Computed values

compound	space group	system	method	electron work function [eV]
TaSiC2	P6_3mc, hexagonal	(10-10) slab, slab thickness = 8.3 Å	DFT (PBEsol)	5.0